Computed values

compound & symmetry & case & theory & result \\
\hline
Mo2Al3 & I4/mmm, #139 & - & PBEsol+DMFT & largest long-lived d-shell local moment in the paramagnetic state 0.096 μ_B; instantaneous d-shell moment (maximum over sites) 1.740 μ_B; quasiparticle mass enhancement 1.105 \\
Mn2Co4AlGe & P4/mmm, #123 & ε_[001] = -1.5%, uniaxial & PBEsol+DMFT & largest long-lived d-shell local moment in the paramagnetic state 3.349 μ_B; instantaneous d-shell moment (maximum over sites) 3.543 μ_B \\
Ir2Co8NiRu & C2 & - & PBEsol+DMFT & largest long-lived d-shell local moment in the paramagnetic state 0.647 μ_B; instantaneous d-shell moment (maximum over sites) 1.600 μ_B; quasiparticle mass enhancement 1.844 \\
TaCo6Cu & P4/mmm, #123 & ε_[001] = +1%, uniaxial & PBEsol+DMFT & largest long-lived d-shell local moment in the paramagnetic state 0.915 μ_B; instantaneous d-shell moment (maximum over sites) 1.629 μ_B; quasiparticle mass enhancement 2.079 \\
ZrTa2VS8 & P2/m, #10 & - & PBEsol+DMFT & largest long-lived d-shell local moment in the paramagnetic state 1.904 μ_B; instantaneous d-shell moment (maximum over sites) 2.391 μ_B; quasiparticle mass enhancement 2.920 \\
AlCoAg14 & Cmmm, #65 & - & PBEsol+DMFT & largest long-lived d-shell local moment in the paramagnetic state 1.858 μ_B; instantaneous d-shell moment (maximum over sites) 1.942 μ_B \\
LaZrNi2Ge2 & P-3m1, #164 & - & PBEsol+DMFT & largest long-lived d-shell local moment in the paramagnetic state 0.063 μ_B; instantaneous d-shell moment (maximum over sites) 1.014 μ_B; quasiparticle mass enhancement 1.170 \\
Ba3Nb2TiO9 & P-3m1, #164 & under an applied pressure of 5 GPa & PBEsol+DMFT & largest long-lived d-shell local moment in the paramagnetic state 0.186 μ_B; instantaneous d-shell moment (maximum over sites) 1.458 μ_B; quasiparticle mass enhancement 1.226 \\
Ti2PtAl3 & Cmmm, #65 & +4.5% shear, axes [100] and [010] & PBEsol+DMFT & largest long-lived d-shell local moment in the paramagnetic state 0.275 μ_B; instantaneous d-shell moment (maximum over sites) 1.650 μ_B; quasiparticle mass enhancement 1.250 \\
Ru4Ni2Pd3 & Immm, #71 & - & PBEsol+DMFT & largest long-lived d-shell local moment in the paramagnetic state 0.227 μ_B; instantaneous d-shell moment (maximum over sites) 1.611 μ_B; quasiparticle mass enhancement 1.409 \\
WMo2O8 & P-3m1, #164 & - & PBEsol+DMFT & largest long-lived d-shell local moment in the paramagnetic state 0.094 μ_B; instantaneous d-shell moment (maximum over sites) 1.591 μ_B; quasiparticle mass enhancement 1.075 \\
Mn2CoPt2Ni3 & Amm2 & - & PBEsol+DMFT & largest long-lived d-shell local moment in the paramagnetic state 3.691 μ_B; instantaneous d-shell moment (maximum over sites) 3.831 μ_B \\
LaCu3O4 & Pm-3n, #223 & - & PBEsol+DMFT & largest long-lived d-shell local moment in the paramagnetic state 0.133 μ_B; instantaneous d-shell moment (maximum over sites) 0.626 μ_B; quasiparticle mass enhancement 1.285 \\
TiNbAl6 & Cmme, #67 & under an applied pressure of 8 GPa & PBEsol+DMFT & largest long-lived d-shell local moment in the paramagnetic state 0.139 μ_B; instantaneous d-shell moment (maximum over sites) 1.711 μ_B; quasiparticle mass enhancement 1.115 \\
Rb2FeF5 & P4/mmm, #123 & uniaxial ε_[001] = +3%, ε_⊥ = 0 & PBEsol+DMFT & largest long-lived d-shell local moment in the paramagnetic state 4.799 μ_B; instantaneous d-shell moment (maximum over sites) 4.818 μ_B \\
RuCo2Ni & Cm, #8 & +4.5% biaxial strain parallel to (010), zero out-of-plane strain & PBEsol+DMFT & largest long-lived d-shell local moment in the paramagnetic state 0.894 μ_B; instantaneous d-shell moment (maximum over sites) 1.676 μ_B; quasiparticle mass enhancement 2.250 \\